Formula; Space group; Case; Functional; Remark; E_surf [J/m²]
ScGeO; P4/nmm; (100) surface, 5.5 Å film; r²SCAN; -; 1.17
tetragonal GaGe2Sb; I-42d, #122; (110) facet, 10.4 Å thick; GGA-PBEsol; -; 0.76
monoclinic Ir2MnTe6; C2/m, #12; (010) facet, 4.0 Å thick; PET-OMat-S (machine-learned potential); -; 0.56
Cu2InAlTe4; I-4; (100) surface, 12.2 Å film; r2SCAN+D4; -; 0.71
orthorhombic Hf4RhPd; Cmmm, #65; (100) facet, 4.6 Å thick; r²SCAN; -; 1.92
monoclinic Pt3Pd7; C2/m, #12; (100) facet, 20.6 Å thick; LDA; doubtful: it includes the strain energy of another functional's geometry; 2.55
hexagonal RuAl6Si2; P-62m, #189; (10-10) facet, 5.8 Å thick; WC; doubtful: it includes the strain energy of another functional's geometry; 1.14
SrPt2Zn4; P42/mnm; (001) surface, 10.3 Å film; HISS; doubtful: it includes the strain energy of another functional's geometry; 1.18
tetragonal Co2NiAl; I-4m2, #119; (100) facet, 7.3 Å thick; MACE-MPA-0 (machine-learned potential); -; 2.22
FeRh2In; Fm-3m; (110) surface, 6.5 Å film; GGA-PBEsol; -; 1.75
trigonal ordered Ba0.5Sr0.5; P-3m1, #164; (10-10) facet, 14.7 Å thick; HSE06; doubtful: it includes the strain energy of another functional's geometry; 0.32
monoclinic HfNb5C4; C2/m, #12; (100) facet, 6.6 Å thick; HSE06; doubtful: it includes the strain energy of another functional's geometry; 2.34
orthorhombic CaLa5Au6; Immm, #71; (001) facet, 15.7 Å thick; MACE-MPA-0 (machine-learned potential); -; 0.65
orthorhombic Sc2Co2Zn; Immm, #71; (100) facet, 5.9 Å thick; GGA-PBEsol; -; 1.91
rhombohedral YNi4GaAl2; R-3m, #166; (11-20) facet, 4.0 Å thick; SevenNet-l3i5 (machine-learned potential); -; 1.26
rhombohedral CoNiCu3; R3m, #160; (11-20) facet, 5.0 Å thick; r²SCAN; -; 2.13